DFT results

We ran r2SCAN+rVV10 on one Kr atom in SiBCN glass (H atomic fraction 8%, model stoichiometry Si$_{28}$B$_{24}$N$_{54}$C$_{8}$H$_{10}$) (bottleneck of one supercell, Si4B3N7 ring, centered 1.6 Å from the nearest atom of the pristine host, shortest guest–host distance 2.17 Å for Kr···B) (remark: not checked against measurements; the glass is a bond-switching model) and found that its energy barrier for permeation from the gas phase to the highest saddle point on the most favourable path through the glass is 5.74 eV, its diffusion barrier (highest point on the lowest-barrier path through the glass, relative to the lowest-energy site) is 5.78 eV and its zero-point energy correction to the permeation barrier is 0.03 eV.

We ran rev-vdW-DF2 on r2SCAN+rVV10 geometries on one Ar atom in fluorosilicate glass (SiOF) with 7% F (modelled as Si36F8O68) (at one cell's bottleneck, in a ring of 8 Si and 8 O atoms, centred 2.44 Å from the nearest atom of the undisturbed glass, closest contact Ar to O 2.76 Å) (remark: not checked against measurements; the glass is a bond-switching model) and found that its energy barrier for permeation from the gas phase to the highest saddle point on the most favourable path through the glass is 0.54 eV and its diffusion barrier (highest point on the lowest-barrier path through the glass, relative to the lowest-energy site) is 0.79 eV.